Crystal	Case	Theory	Remark	Segregation energy from substitutional solution in the WSi2 bulk (negative when the solute is bound) [eV]
Cl substituting for Si at the (112)[1-10] symmetric tilt grain boundary in C11b WSi2	substituting on the most open Si site, one solute atom per 0.82 nm²	r²SCAN	not checked against measurements	-0.91